{"formula": "LiCr₂O₄", "sg": "P2₁/c", "xc": "PBE+U", "ΔH_f [eV/atom]": -2.2}